compound, space group, functional, result
Ti2InB2, P-6m2, PBEsol, "e-ph-limited resistivity at 300 K, minimised over current direction 10.98 μΩ cm; ratio of the largest to the smallest principal resistivity 2.92; phonon-limited electrical resistivity at 77 K from the Ziman formula 1.29 μΩ cm; temperature coefficient of the phonon-limited resistivity at 300 K 0.42 % per K; Drude scattering time τ at 300 K 27.2 fs; PBEsol plasma energy 3.58 eV"
AuIn, P63/mmc, PBEsol, "e-ph-limited resistivity at 300 K, minimised over current direction 9.63 μΩ cm; ratio of the largest to the smallest principal resistivity 1.44; phonon-limited electrical resistivity at 77 K from the Ziman formula 2.44 μΩ cm; temperature coefficient of the phonon-limited resistivity at 300 K 0.34 % per K; Drude scattering time τ at 300 K 7.5 fs; PBEsol plasma energy 7.82 eV"
TaH, P3121, PBEsol, "e-ph-limited resistivity at 300 K, minimised over current direction 12.05 μΩ cm; ratio of the largest to the smallest principal resistivity 1.03; phonon-limited electrical resistivity at 77 K from the Ziman formula 2.11 μΩ cm; temperature coefficient of the phonon-limited resistivity at 300 K 0.37 % per K; Drude scattering time τ at 300 K 12.0 fs; PBEsol plasma energy 5.76 eV"
ThMgSn, "I4/mmm, No. 139", PBEsol, "e-ph-limited resistivity at 300 K, minimised over current direction 18.30 μΩ cm; ratio of the largest to the smallest principal resistivity 2.74; phonon-limited electrical resistivity at 77 K from the Ziman formula 4.39 μΩ cm; temperature coefficient of the phonon-limited resistivity at 300 K 0.35 % per K; Drude scattering time τ at 300 K 19.9 fs; PBEsol plasma energy 3.26 eV"
LaIr2Si2, I4/mmm, r²SCAN, "e-ph-limited resistivity at 300 K, minimised over current direction 9.01 μΩ cm; ratio of the largest to the smallest principal resistivity 2.79; electrical resistivity due to phonon scattering at 77 K, calculated with Ziman's formula and the r2SCAN functional 2.26 μΩ cm; temperature coefficient of resistivity (TCR) due to electron-phonon scattering at 300 K, calculated with r2SCAN 0.38 % per K; electron transport lifetime τ_tr at 300 K (Drude model, r2SCAN) 18.3 fs; Drude plasma frequency calculated with r2SCAN 4.12 eV"
antifluorite Be₂B, -, PBEsol, "e-ph-limited resistivity at 300 K, minimised over current direction 4.77 μΩ cm; ratio of the largest to the smallest principal resistivity 1.00; phonon-limited electrical resistivity at 77 K from the Ziman formula 0.07 μΩ cm; temperature coefficient of the phonon-limited resistivity at 300 K 0.61 % per K; Drude scattering time τ at 300 K 12.8 fs; PBEsol plasma energy 8.96 eV"
L10 CoNi, P4/mmm, PBEsol, "e-ph-limited resistivity at 300 K, minimised over current direction 1.86 μΩ cm; average phonon-limited current spin polarization 86 %; absolute value of the average spin polarisation of the phonon-limited current 86 %; maximum spin polarization of the phonon-limited current over all directions 87 %"
BaIr₂P₂, "I4/mmm, No. 139", PBEsol, "e-ph-limited resistivity at 300 K, minimised over current direction 34.57 μΩ cm; ratio of the largest to the smallest principal resistivity 1.05; resistivity of a square wire of width 8 nm at 300 K 48.5 μΩ cm"
Zr₂SnSb₃, "P4̄m2, No. 115", PBEsol, "e-ph-limited resistivity at 300 K, minimised over current direction 26.52 μΩ cm; ratio of the largest to the smallest principal resistivity 4.55; phonon-limited electrical resistivity at 77 K from the Ziman formula 6.41 μΩ cm; temperature coefficient of the phonon-limited resistivity at 300 K 0.35 % per K; Drude scattering time τ at 300 K 12.1 fs; PBEsol plasma energy 3.36 eV"
RuIr, "P6̄m2, No. 187", PBEsol, "e-ph-limited resistivity at 300 K, minimised over current direction 7.65 μΩ cm; ratio of the largest to the smallest principal resistivity 1.08; phonon-limited electrical resistivity at 77 K from the Ziman formula 1.01 μΩ cm; temperature coefficient of the phonon-limited resistivity at 300 K 0.37 % per K; Drude scattering time τ at 300 K 9.2 fs; PBEsol plasma energy 8.15 eV"
PtAg, "P6₃/mmc, No. 194", PBEsol, "e-ph-limited resistivity at 300 K, minimised over current direction 4.07 μΩ cm; ratio of the largest to the smallest principal resistivity 1.12; Drude scattering time τ at 300 K 24.2 fs; PBEsol plasma energy 6.92 eV; resistivity of a square wire of width 8 nm at 300 K 9.9 μΩ cm"
delta′-Ti2N, I41/amd, PBEsol, "e-ph-limited resistivity at 300 K, minimised over current direction 29.33 μΩ cm; ratio of the largest to the smallest principal resistivity 1.32; resistivity of a square wire of width 8 nm at 300 K 45.3 μΩ cm"
Lu₂ThS, "R3̄m, No. 166", PBEsol, "e-ph-limited resistivity at 300 K, minimised over current direction 32.21 μΩ cm; ratio of the largest to the smallest principal resistivity 1.14; phonon-limited electrical resistivity at 77 K from the Ziman formula 7.17 μΩ cm; temperature coefficient of the phonon-limited resistivity at 300 K 0.34 % per K; Drude scattering time τ at 300 K 7.7 fs; PBEsol plasma energy 4.34 eV"
C15 YPt₂, -, PBEsol, "e-ph-limited resistivity at 300 K, minimised over current direction 53.73 μΩ cm; ratio of the largest to the smallest principal resistivity 1.00; phonon-limited electrical resistivity at 77 K from the Ziman formula 12.27 μΩ cm; temperature coefficient of the phonon-limited resistivity at 300 K 0.34 % per K; Drude scattering time τ at 300 K 6.6 fs; PBEsol plasma energy 3.72 eV"
CoRhAl₂, "Fm3̄m, No. 225", PBEsol, "e-ph-limited resistivity at 300 K, minimised over current direction 4.38 μΩ cm; ratio of the largest to the smallest principal resistivity 1.00; phonon-limited electrical resistivity at 77 K from the Ziman formula 0.44 μΩ cm; temperature coefficient of the phonon-limited resistivity at 300 K 0.40 % per K; Drude scattering time τ at 300 K 57.2 fs; PBEsol plasma energy 4.42 eV"
TcRh₄, "R3̄m, No. 166", r²SCAN, "e-ph-limited resistivity at 300 K, minimised over current direction 8.03 μΩ cm"
MoGeSi, "P4/nmm, No. 129", PBEsol, "e-ph-limited resistivity at 300 K, minimised over current direction 11.45 μΩ cm; ratio of the largest to the smallest principal resistivity 1.47; phonon-limited electrical resistivity at 77 K from the Ziman formula 1.44 μΩ cm; temperature coefficient of the phonon-limited resistivity at 300 K 0.402 % per K; Drude scattering time τ at 300 K 50.1 fs; PBEsol plasma energy 2.59 eV"
Zr₄PdCd, "P4/mmm, No. 123", r²SCAN, "e-ph-limited resistivity at 300 K, minimised over current direction 53.05 μΩ cm"
TiGe, "Pnma, No. 62", PBEsol, "e-ph-limited resistivity at 300 K, minimised over current direction 26.06 μΩ cm; ratio of the largest to the smallest principal resistivity 1.06; phonon-limited electrical resistivity at 77 K from the Ziman formula 2.99 μΩ cm; temperature coefficient of the phonon-limited resistivity at 300 K 0.39 % per K; Drude scattering time τ at 300 K 45.2 fs; PBEsol plasma energy 2.00 eV"
CaPdCd, "P6̄2m, No. 189", PBEsol, "e-ph-limited resistivity at 300 K, minimised over current direction 9.56 μΩ cm; ratio of the largest to the smallest principal resistivity 1.33; phonon-limited electrical resistivity at 77 K from the Ziman formula 2.02 μΩ cm; temperature coefficient of the phonon-limited resistivity at 300 K 0.349 % per K; Drude scattering time τ at 300 K 22.4 fs; PBEsol plasma energy 4.57 eV"
BaPt, "P6₃/mmc, No. 194", r²SCAN, "e-ph-limited resistivity at 300 K, minimised over current direction 25.85 μΩ cm; ratio of the largest to the smallest principal resistivity 1.21; electrical resistivity due to phonon scattering at 77 K, calculated with Ziman's formula and the r2SCAN functional 6.61 μΩ cm; temperature coefficient of resistivity (TCR) due to electron-phonon scattering at 300 K, calculated with r2SCAN 0.339 % per K; electron transport lifetime τ_tr at 300 K (Drude model, r2SCAN) 30.6 fs; Drude plasma frequency calculated with r2SCAN 2.34 eV"
La₂Ga₂I, "P6₃/mmc, No. 194", r²SCAN, "e-ph-limited resistivity at 300 K, minimised over current direction 39.68 μΩ cm; ratio of the largest to the smallest principal resistivity 6.40; electrical resistivity due to phonon scattering at 77 K, calculated with Ziman's formula and the r2SCAN functional 11.47 μΩ cm; temperature coefficient of resistivity (TCR) due to electron-phonon scattering at 300 K, calculated with r2SCAN 0.34 % per K; electron transport lifetime τ_tr at 300 K (Drude model, r2SCAN) 11.4 fs; Drude plasma frequency calculated with r2SCAN 2.78 eV"
ThAg₂, "P6/mmm, No. 191", r²SCAN, "e-ph-limited resistivity at 300 K, minimised over current direction 19.50 μΩ cm; ratio of the largest to the smallest principal resistivity 1.09; electrical resistivity due to phonon scattering at 77 K, calculated with Ziman's formula and the r2SCAN functional 4.45 μΩ cm; temperature coefficient of resistivity (TCR) due to electron-phonon scattering at 300 K, calculated with r2SCAN 0.34 % per K; electron transport lifetime τ_tr at 300 K (Drude model, r2SCAN) 14.7 fs; Drude plasma frequency calculated with r2SCAN 4.02 eV"
LuRh3, Pm-3m, PBEsol, "e-ph-limited resistivity at 300 K, minimised over current direction 15.71 μΩ cm; ratio of the largest to the smallest principal resistivity 1.00; phonon-limited electrical resistivity at 77 K from the Ziman formula 2.69 μΩ cm; temperature coefficient of the phonon-limited resistivity at 300 K 0.35 % per K; Drude scattering time τ at 300 K 9.2 fs; PBEsol plasma energy 5.83 eV"